DFT results

Task: estimate the HSE06 on r2SCAN geometries result for an O atom (bonded to 3 In and 1 Zn; 3.41 Å from the defect) at an O vacancy with one H 2.1 Å away (charge -1; as H on metal; the missing O was bonded to 3 In; the metals nearest to the vacant site are In at 1.7 Å, In at 1.8 Å, In at 2.2 Å, In at 3.6 Å and In at 3.9 Å) in amorphous In-Zn oxide (In:Zn = 5:1) (remark: such values missed their lab check; a learned potential made the glass; the structure isn't a minimum in HSE06; metals trap two of the electrons, and in HSE06 such forms are almost never as stable as charge +1; the sign means little, as η is near 1).
Answer: ¹⁷O C_Q 3.46 MHz

Q: What does LAK on r2SCAN geometries give for an O atom (of a hydroxyl; neighbours Ga at 2.07 Å (which has 4 O), In at 2.20 Å (6 O), In at 2.26 Å (7 O); H at 0.979 Å; 0.98 Å from the defect) at interstitial H (charge -1; as a hydroxyl; nearest metals Ga at 2.6 Å, Ga at 2.6 Å, In at 2.6 Å, Ga at 2.6 Å and In at 2.7 Å) in amorphous In-Ga-Zn oxide (In:Ga:Zn = 3:2:1) (remark: such values missed their lab check; a learned potential made the glass; it may ionize in a larger cell; metals trap two of the electrons, and in HSE06 such forms are almost never as stable as charge +1)?
A: The ¹⁷O C_Q is -6.10 MHz and the EFG asymmetry parameter η is 0.50.

Q: What does LAK on r2SCAN geometries give for an O atom (bonded to 4 In; 3.87 Å from the defect) at an O vacancy holding two H (charge 0; as two H on metals; the missing O was bonded to 3 In and 1 Ga; nearest metals Ga at 1.8 Å, In at 2.3 Å, In at 2.4 Å, In at 2.5 Å and In at 3.6 Å) in amorphous oxide with a metal composition of In:Ga:Zn = 10:1:1 (remark: such values missed their lab check; a learned potential made the glass; includes a lasting rearrangement of the glass)?
A: The ¹⁷O C_Q is -2.48 MHz.

Q: What does LAK on r2SCAN geometries give for an O atom (bonded to 3 In; 2.81 Å from the defect) at an O vacancy (charge 0; the missing O was bonded to 1 In, 1 Ga and 1 Zn; nearest metals Ga at 1.6 Å, In at 1.6 Å, Zn at 2.0 Å, In at 3.3 Å and Zn at 3.4 Å) in amorphous In-Ga-Zn oxide (In:Ga:Zn = 2:1:2) (remark: such values missed their lab check; a learned potential made the glass)?
A: The ¹⁷O C_Q is 4.76 MHz.

Q: What does HSE06 on r2SCAN geometries give for an O atom (bonded to 4 In; 3.68 Å from the defect) at interstitial H (charge +1; as a hydroxyl; nearest metals In at 2.4 Å, In at 2.6 Å, In at 2.7 Å, In at 2.9 Å and In at 3.0 Å) in a-In2O3 (remark: such values missed their lab check; a learned potential made the glass)?
A: The ¹⁷O C_Q is -3.55 MHz.

Q: What does LAK on r2SCAN geometries give for an O atom (bonded to 2 In and 1 Ga at 1.85 to 2.18 Å) in amorphous In-Ga mixed oxide with a molar In-to-Ga ratio of 2:1 (pristine, quenched model 5) (remark: such values missed their lab check; a learned potential made the glass)?
A: The ¹⁷O C_Q is 4.39 MHz.

Q: What does HSE06 on r2SCAN geometries give for an O atom (bonded to 2 Ga and 1 Zn; 3.19 Å from the defect) at interstitial H (charge -1; as H on metal; nearest metals Ga at 1.6 Å, Ga at 3.3 Å, Ga at 3.4 Å, Ga at 3.5 Å and Ga at 3.5 Å) in amorphous Ga-Zn mixed oxide with a molar Ga-to-Zn ratio of 2:1 (remark: such values missed their lab check; a learned potential made the glass; usually not the lowest form at this charge; the sign means little, as η is near 1)?
A: The ¹⁷O C_Q is 5.02 MHz.

Q: What does HSE06 on r2SCAN geometries give for an O atom (bonded to 1 In and 3 Zn; to 1 In and 2 Zn without the defect; 2.85 Å from the defect) at an O vacancy (charge +2; the missing O was bonded to 4 Zn; nearest metals Zn at 2.2 Å, Zn at 2.4 Å, Zn at 2.5 Å, Zn at 2.8 Å and Zn at 3.5 Å) in amorphous In-Zn mixed oxide with a molar In-to-Zn ratio of 1:3 (remark: such values missed their lab check; a learned potential made the glass)?
A: The ¹⁷O C_Q is 4.69 MHz.